DFT results

[LDA] HfTiNi4 (F-43m), neutral Ni vacancy, 24-atom cell: average DOS within approximately ±0.4 eV of the Fermi level = 1.072 states/eV per atom